DFT results

Formula	Symmetry	System	Method	Average distance between the defect P atom and 4 neighboring O atoms [angstrom]
alpha-quartz SiO2	P3221	P on Si's site, charge +1, C2 symmetry	HSE06 at r2SCAN's lattice	1.528